Computed values

r2SCAN predicts that an O atom (bonded to 1 In, 1 Ga and 2 Zn; 3.99 Å from the defect) at interstitial H (charge +1; as a hydroxyl; nearest metals Ga at 2.4 Å, In at 2.6 Å, Zn at 2.8 Å, Ga at 3.2 Å and Zn at 3.3 Å) in amorphous InGaZnO4 with a low mass density of 4.75 g cm⁻³ (remark: not checked against measurements; a learned potential made the glass; without the cell's charged background, about 0.2 eV higher per unit of positive charge; with the core hole its sign may differ) has an initial-state oxygen 1s core-electron binding energy minus its mean value in the film without defects of 0.74 eV and an initial-state chemical shift of the O 1s XPS binding energy from the same atom's defect-free value of 0.04 eV.